ordered Sn0.75Ge0.25 (I-42d, No. 122), temperature: 300, bands: hse06 by derived from Boltzmann transport at a constant relaxation time (r²SCAN's bands fitted to HSE06's, with spin-orbit coupling), and from Boltzmann transport with scattering in proportion to the density of states (r²SCAN's bands fitted to HSE06's, with spin-orbit coupling) -> two-model consensus thermoelectric power at 300 K with no doping -80 uV/K
cesium selenite (P-3m1, No. 164), (0001) face by r2SCAN meta-GGA (remark: may be polar) -> specific surface energy 0.45 J m⁻²